amorphous multicomponent oxide with In, Ga and Zn cations in a mole ratio of 3:2:1, 12 Zn atoms, pristine structure from quench run 5 by LAK on r2SCAN geometries (remark: such values missed their lab check; a learned potential made the glass) -> mean abs(C_Q) of Zn-67 over all sites 20.5 MHz, mean absolute ⁶⁷Zn quadrupolar coupling constant C_Q over the 6 sites coordinated by 4 O atoms 22.7 MHz, mean absolute ⁶⁷Zn quadrupolar coupling constant C_Q over the 5 sites coordinated by 5 O atoms 17.8 MHz